Calculated properties

1. Ge<sub>2</sub>SbGaTe<sub>5</sub> [P3m1]: LDA average DOS within approximately ±0.2 eV of the Fermi level 0.271 states/eV per atom
2. Al2SeS [R3m]: PET-OMat-S+D3(BJ) (machine-learned potential) volume 22.9 A^3/atom
3. Co<sub>3</sub>PdGeSi<sub>3</sub> [R3]: LDA average DOS within approximately ±0.2 eV of the Fermi level 0.442 states/eV per atom
4. KIn<sub>2</sub>Ga [F-43m]: GGA-PBEsol K<sub>0</sub> 30 GPa
5. CaSn<sub>2</sub>CdO<sub>4</sub> [Pm]: MACE-MPA-0 (machine-learned potential) volume 18.7 A^3/atom
6. CdZn<sub>3</sub>Se<sub>4</sub> [Pmm2], +1.2% biaxial strain in the (100) plane: GGA-PBE first-shell Zn bond distance (max.) 2.525 Å, out-of-plane strain normal to (100) -0.898 %
7. Ta<sub>2</sub>MnFe [P4/mmm]: GGA-PBE calculated electronic band gap 0.00 eV
8. Zr<sub>3</sub>SiO<sub>8</sub> [P2/m]: optB86b-vdW (remark: doubtful: it includes the strain energy of another functional's geometry) ΔH<sub>f</sub> -3.33 eV per atom
9. rhombohedral Sb [R-3m], +2.25% biaxial strain in the (11-20) plane: GGA-PBEsol (remark: doubtful: the k-mesh, or the interpolation on it, may be too coarse) average DOS within approximately ±0.2 eV of the Fermi level 0.081 states/eV per atom
10. TaNbP2 [P-6m2]: RPBE average DOS within approximately ±0.2 eV of the Fermi level 0.185 states/eV per atom
11. Pb<sub>4</sub>Zr<sub>2</sub>Sb<sub>2</sub>O<sub>13</sub> [Imm2], at 3 GPa: r²SCAN first-shell Zr bond distance (max.) 2.103 Å, ΔV/V<sub>0</sub> -2.022 %
12. hexagonal perovskite RbNiCl<sub>3</sub>, -2.25% biaxial strain in the (0001) plane, other dimensions held: GGA-PBE lowest optical phonon frequency at Γ (imaginary shown as negative) 38.36 cm^-1